Calculated properties

Within DFT-PBEsol, SSiY₂ [P4/mmm, No. 123] (using the Y₂SiSe cell parameters) (remark: without LO-TO splitting) is found to have a highest optical phonon frequency at Γ of 290 1/cm.
Nb2O5 [Ama2] was studied in DFT-HSE06, where its maximum zone-centre vibrational frequency of the computational cell equals 1042 1/cm.
Within PET-OMat-S (machine-learned potential), ordered CdS₀.₂₅Te₀.₇₅ [R3m, No. 160] is found to have a cell volume per atom of 33.7 Å^3/atom.
AlNaSe₃SnTe [P1, No. 1] was studied in DFT-HSE06, where its theoretical energy gap equals 2.68 eV.
CSi₃Ta₈ [P3̄m1, No. 164] was studied in DFT-r2SCAN, where its volumetric mass density equals 12.82 g/cm^3, its mean nearest-neighbour (NN) spacing equals 2.372 Å, its unit-cell edge length a equals 6.688 Å, its cell length c equals 5.163 Å, its average distance from C to its 6 nearest neighbors equals 2.295 Å and its average distance from Si to its 6 nearest neighbors equals 2.478 Å.
Within HISS, KLiCu2Br4 [I222] (-1% uniaxial strain along [010]) is found to have a lowest ω_opt(Γ) (< 0 if imaginary) of 32.22 1/cm.
CdO₂Sn [I4̄2d, No. 122] (using the CdZnO₂ cell parameters) was studied in DFT-PBEsol, where its lowest ω_opt(Γ) (< 0 if imaginary) equals -194.2 1/cm.
Within DFT-PBEsol, Ga2AlP3 [Cmc21] is found to have a mean electronic dielectric constant ε∞ of 9.720 and a n_avg (long-wavelength limit, mean over directions) of 3.118.